{"compound": "SrSnZnSb2", "space_group": "Cmc21", "method": "PET-MAD-S 1.6 (machine-learned potential)", "remark": "without LO-TO splitting", "maximum zone-center phonon frequency (no LO-TO splitting) [1/cm]": 152}
{"compound": "Ta3In", "space_group": "Pm-3n", "system": "under an applied pressure of 6 GPa", "method": "r2SCAN", "average DOS within approximately ±0.2 eV of the Fermi level [states/eV per atom]": 1.359}